Calculations on the band of the O-H stretch of weakly hydrogen-bonded OH bonded to Si (4 modes per cell) at the reacting site before the step O-MoOCl3* + H2O → O-MoOCl2(OH)* + HCl (earlier: MoOCl4 binds at O-H and loses Cl as HCl) on α-cristobalite SiO2(101) surface with 4.9 single silanol groups per nm² (A_cell = 1.6 nm²) with r2SCAN+rVV10 yield a mean length of the stretching bonds of 0.964 Å, a Cartesian force constant between the bond's two atoms (along the bond) of 48.6 eV/Å² and a hydrogen-bond length from H to Cl or O of 2.53 Å.